Computed values

Calculations on Co4WTi (#216) with EAM (force field) yield a V/N of 12.9 Å3/atom.
Calculations on SnTaSrBaO6 (#123) (2:2 superlattice) with PBEsol yield a V/N of 14.1 Å3/atom.
With PW91, we obtain for Fe2Co2NiPd (P3m1) (1 + 1 superlattice) a total magnetic moment per atom of 1.56 Bohr magnetons per atom.
With PBE, we obtain for ordered SiTe0.5S1.5 (#5) a ΔHf of -0.46 eV atom⁻¹.